{"compound": "a-InGaZnO4 (cooling rate 270 K/ps)", "system": "Zn atom (neighbours O at 1.80, 1.92 and 2.01 Å; nearest metal Ga at 3.08 Å; 2.19 Å from the defect) at an O vacancy holding one H (charge 0; as H on metal; the missing O was bonded to 2 In and 1 Ga; nearest metals In at 2.0 Å, Zn at 2.2 Å, Zn at 2.6 Å, Zn at 2.7 Å and Ga at 2.9 Å)", "method": "r²SCAN", "remark": "a learned potential made the glass; it may ionize in a larger cell", "s-projected atomic spin population (PAW sphere) [electrons]": 0.000, "l = 1 projected spin population in the atom's PAW augmentation sphere [electrons]": 0.003, "d spin density integrated over the atom's PAW sphere [electrons]": 0.008}
{"compound": "gas-phase reaction ZrBr4 + H2S → ZrBr3(SH) + HBr", "method": "CCSD(T)//PBE0-D3(BJ)", "remark": "not checked against measurements", "ΔrH(298 K) [kJ mol⁻¹]": 65.5}
{"compound": "vacuum-separated HfO2 (111) slab containing 8 cation planes and constructed from the non-centrosymmetric orthorhombic structure (space group Pca2_1)", "system": "polarization along c, fluorine substituted for oxygen 2:1 on both surfaces, 4 O replaced per surface per 45 Å² cell", "method": "one-shot HSE06 on r2SCAN+rVV10 orbitals and geometries", "remark": "this method missed its lab check; the k-mesh can miss a band edge", "ionisation potential from the bulk valence band maximum at the positively polarised face [eV]": 8.56, "IE from the bulk valence band edge (P⁻ face) [eV]": 10.92}
{"compound": "Ge-I", "system": "substitutional phosphorus complexed with a vacancy, experimental lattice constants, q = -3", "method": "r²SCAN", "remark": "such values missed their lab check; one k-point can split like atoms by about 0.3 eV", "initial-state Ge 2p core-level binding energy shift relative to the pristine crystal for an atom 2.5 Å from the defect center [eV]": -0.99, "initial-state Ge 2p core-level shift (CLS) in binding energy vs. pristine bulk, mean over 2 atoms 2.6 Å from the defect centre [eV]": -1.12, "initial-state Ge 2p core-level shift (CLS) in binding energy vs. pristine bulk, mean over 3 atoms 3.0 Å from the defect centre [eV]": -0.26, "initial-state Ge 2p core-level shift (CLS) in binding energy vs. pristine bulk, mean over 4 atoms 4.0 Å from the defect centre [eV]": -0.71, "initial-state Ge 2p core-level shift (CLS) in binding energy vs. pristine bulk, mean over 2 atoms 4.1 Å from the defect centre [eV]": -0.74, "initial-state Ge 2p core-level shift (CLS) in binding energy vs. pristine bulk, mean over 3 atoms 4.9 Å from the defect centre [eV]": -0.74}
{"compound": "As substituting for Si at the coincidence interface of C54 TiSi2(001) with bcc Ta(110)", "system": "1.18 nm² of interface per impurity atom, 6:15 surface cell coincidence, in-plane misorientation 10.7°, Ta slab strained by 1.6% and 0.2%, a axis shortest and c axis longest", "method": "GGA-PBEsol", "remark": "the same calculation in r2SCAN missed its lab check; an idealized interface, with no sites tried inside the Ta; the conductor would break within itself first", "Rice-Wang ΔW_sep per solute, solute retained on the cleaved Ta surface (< 0 embrittling) [eV]": -0.28}
{"compound": "an isolated pair of neutral C and Co atoms", "system": "lowest electronic state found, classical scattering by the repulsive part of the potential, by centre-of-mass energy", "method": "scalar-relativistic MP2", "remark": "not checked against measurements; far from CCSD(T), as second order isn't enough", "σm at 100 eV [Å²]": 1.73, "σm at 300 eV [Å²]": 1.05, "σm at 1000 eV [Å²]": 0.498, "σm at 3000 eV [Å²]": 0.204}
{"compound": "Ta diffusion along the (10-11)[1-210] symmetric tilt grain boundary in hcp Ru", "method": "GGA-PBEsol", "remark": "the same calculation in r2SCAN missed its lab check", "Em of the Ta–vacancy complex on Ru sites, ∥ [1-210] [eV]": 2.00, "Em of the Ta–vacancy complex on Ru sites, ∥ [10-1-2] [eV]": 2.74}
{"compound": "Rh(Me-amd)(CO)2 adsorbed on Si-terminated MnP-type RhSi(011) (axes b < a < c)", "system": "Me-amd: N,N'-dimethylacetamidinate", "method": "detailed balance with unit sticking on r2SCAN+rVV10//rev-vdW-DF2", "remark": "the same calculation in rev-vdW-DF2 missed its lab check on binding energies; some starts fell apart, so it may be short-lived", "log10(kd/s⁻¹) for desorption at 200 °C": -21.9, "log10(kd/s⁻¹) for desorption at 300 °C": -14.6, "log10(kd/s⁻¹) for desorption at 400 °C": -9.5}
{"compound": "(2×2) phase of fcc-site O on Ir(111) at 1/4 ML coverage", "system": "surface O atom (bonded to 3 Ir, and to Ti of the adsorbate; 0.1 Å above the adsorbate-free surface's top heavy atom) beside intact adsorbed Ti(NMe2)4, areal coverage of 0.98 per square nanometer", "method": "PBEsol ΔSCF on r2SCAN+rVV10 geometries", "remark": "its lab check passed, but had no case like this; partly dissociated, with a bond stretched by over 18%", "binding energy Eb of the oxygen 1s level with respect to the Fermi energy after calibration to one experimental line [eV]": 530.82}
{"compound": "product complex of the gas-phase ligand exchange Ru(Me-amd)2(CO)2 + Si2H6 → RuH(Me-amd)(CO)2 + CH3NC(CH3)N(CH3)SiH2SiH3", "system": "singlet; Me-amd: N,N'-dimethylacetamidinate", "method": "ωB97X-D3(BJ)", "Ru-N bond length (bond that breaks during the reaction) [angstrom]": 3.94, "Ru-N Mayer bond order (bond broken by the reaction)": 0.00, "Si-H bond length (bond that breaks during the reaction) [angstrom]": 4.14, "Si-H Mayer bond order (bond broken by the reaction)": 0.00, "Ru-H internuclear distance for the bond formed in going from reactants to products [angstrom]": 1.60, "Ru–H Mayer BO (bond made in the reaction)": 0.88}
{"compound": "α-cristobalite SiO2(101) with 4.9 single silanols per nm²", "system": "reaction O-SiH2(NEt2)* → O-SiH2(NHEt)* + CH2=CH2 (alkene elimination; following O-H* + SiH2(NEt2)2 → O-SiH2(NEt2)* + HNEt2; the grafted Si is bonded to one O of the surface), 1.63 nm² cell", "method": "r2SCAN+rVV10", "remark": "not checked against measurements", "reaction energy including product desorption [eV]": 0.89, "ΔEr to the adsorbed product state, prior to desorption [eV]": 0.92, "desorption energy of the gaseous product [eV]": -0.03}
{"compound": "4H-SiC", "system": "chlorine atom occupying a carbon lattice site complexed with hydrogen in an interstitial position, 4H, q = +1, C1 defect symmetry", "method": "PBEsol at r2SCAN's lattice", "length of the defect's H-Si bond [angstrom]": 1.498}
{"compound": "gaseous CrOCl⁻", "system": "quintet, anion of: chlorooxochromium", "method": "ωB97X-D3(BJ)", "net Hirshfeld charge on the Cr atom [e]": 0.12, "net Hirshfeld charge on the O atom [e]": -0.63, "net Hirshfeld charge on the Cl atom [e]": -0.49, "Hirshfeld spin population on the Cr atom": 3.98, "Hirshfeld spin population on the O atom": -0.06, "Hirshfeld spin population on the Cl atom": 0.08}
{"compound": "an O vacancy near the interface of amorphous Al2O3 on amorphous SiO2", "system": "5.4 Å into the amorphous Al2O3 from interface 2, at a site bonded to 2 Al", "method": "TASK", "remark": "one site in one model; a nearby site is lower; a lower state of another sort isn't counted; includes a wider rearrangement of the stack; not converged with the cell's size; a lower structure may be missing; the same calculation in HSE06 missed its lab check", "effective U for charge state +1 [eV]": -1.19}
{"compound": "clean, 2×1-reconstructed (001) face of silicon", "system": "band of the twist of SiH2 bonded to C and Ge (mixed with the rock of CH3 bonded to Si; one mode per cell) at the reacting site after the step SiH3CH3(g) → SiH2CH3* + H* (at the two atoms of one dimer (bare Si and bare Ge)), 2.4 nm² supercell", "method": "GGA-PBEsol", "remark": "not checked against measurements; the product may have lower forms", "out-of-plane IR intensity per cell [km/mol]": 0.2}
{"compound": "ZnO:La (P63mc, [La] = 1.2×10²¹ cm⁻³, 2.78% of Zn sites)", "system": "neutral dopants in a periodic supercell, undoped r2SCAN lattice parameters, without SOC", "method": "TASK on r2SCAN geometries", "remark": "not checked against measurements", "EF − EC [eV]": 1.112}
{"compound": "β-Si3N4(0001) with 6.0 NH2/nm² and 6.0 NH/nm²", "system": "band of the antisymmetric N-C stretch of CH3 bonded to N (mixed with the skeletal bend at Hf bonded to five N; rock of CH3 bonded to N; 2 modes per cell) at the reacting site after the step N-H* + Hf(NMe2)4 → N-Hf(NMe2)3* + HNMe2, 1.5 nm² supercell", "method": "r2SCAN+rVV10", "remark": "not checked against measurements; the product may have lower forms", "out-of-plane IR intensity per cell [km/mol]": 12}
{"compound": "Si3H8 on Si-precovered (8.8 nm⁻²), Si-terminated C54-TiSi2(111)", "system": "1.36 nm² surface supercell", "method": "optB88-vdW//rev-vdW-DF2", "remark": "the same calculation in rev-vdW-DF2 missed its lab check on clean surfaces", "adsorption energy ΔE_ads (exothermic negative) [eV]": -0.62}
{"compound": "(001)-oriented anatase TiO2 after surface hydroxylation (4.7 × 10¹⁴ terminal OH groups/cm²)", "system": "C atom (in C4H12N, which has no bond to the surface; bonded to 3 H and C) of reacted BuNH2 (turned into C4H12N (with H from the slab, with no bond to the surface)), areal coverage of 0.78 per square nanometer", "method": "PBEsol ΔSCF on r2SCAN+rVV10 geometries", "remark": "not checked against measurements; the real surface's full reconstruction is left out; other products may be lower", "core-level C 1s binding-energy shift (relative to C bonded to 3 H and C in gaseous BuNH2) [eV]": -0.27}
{"compound": "Si2ON2", "space_group": "Cmc21", "system": "Pt on Si's site", "method": "r2SCAN with HSE06 band edges", "q_min (lowest stable charge state) [e]": -4}
{"compound": "baddeleyite (ZrO2)", "system": "hydrogen in an interstitial position, q = +1, w/o free-carrier scattering, directional avg.", "method": "r2SCAN + T-matrix and Boltzmann transport", "remark": "this method missed its lab check on dopants that give free carriers; the defect's scattering is probably a little low; the host's anharmonic force constants fit less well than usual", "kL (300 K, defect conc. 1e17 cm⁻³) [W m-1 K-1]": 10.8, "phonon thermal conductivity at room temperature and a defect density of 1 × 10¹⁸ cm⁻³ [W m-1 K-1]": 10.8, "phononic thermal conductivity at room temperature with 1 × 10¹⁹ defects per cubic centimetre [W m-1 K-1]": 10.7, "lattice contribution to the thermal conductivity at room temperature with 1 × 10²⁰ defects per cm³ [W m-1 K-1]": 10.4, "kL (300 K, defect conc. 1e21 cm⁻³) [W m-1 K-1]": 8.28}
{"compound": "zinc-blende GaP", "space_group": "F-43m", "system": "phosphorus vacancy, charge -2, spin 1/2, about C2 symmetry, nucleus: Ga with 3 P at 2.41 to 2.57 Å and 1 Ga at 2.84 Å, with the most spin, mean of 2 alike", "method": "HSE06", "remark": "this charge is never the stable one; the isotropic part lacks core polarization", "A_iso(⁶⁹Ga) [MHz]": 1503, "⁶⁹Ga anisotropic hyperfine parameter b (A∥ = a + 2b) [MHz]": 22.4}
{"compound": "CuAu-I ordered In0.5Ga0.5As", "space_group": "P-4m2", "system": "silicon atom occupying a gallium lattice site complexed with hydrogen in an interstitial position, In and Ga in alternate (001) planes (the real alloy is mostly random), charge 0, Cs symmetry, local vibrational mode: the 2nd highest of 5, a bend or wag of H across its bond to Si", "method": "HSE06 at r2SCAN's lattice", "harmonic frequency calculated in the 64-atom host supercell with one k-point [cm^-1]": 898}
{"compound": "gas-phase negative ion formation via e⁻ + CHFClBr → CHFBr + Cl⁻", "method": "r2SCAN-D4//ωB97X-D3(BJ)", "remark": "not checked against measurements", "reaction threshold energy from thermochemistry at 0 K [eV]": -0.26}